Calculated properties

* zircon-type LuVO4 (I41/amd): derived from HSE06, and from the study of self-trapping (r2SCAN, with the carrier's self-interaction removed), with any spin-orbit correction calculated bandgap with any SOC correction, minus the depth of the hole polaron level 3.67 eV
* cubic perovskite SrGeO₃, germanium-site vanadium: r2SCAN, against HSE06's band edges defect donor level below the conduction band edge 0.11 eV, distance of the deepest charge transition level from the closer band edge 0.11 eV